Calculated properties

cubic Fe11Si5 in #221, Au_Si defect (site 2 of 3), 1 in 10
functional: r2SCAN+rVV10
remark: doubtful: the cells may be in different spin or electronic states, so their differences needn't come from the stated change
spin polarization near EF: -39.08 %
net spin magnetic moment per cell: 45.23 μ_B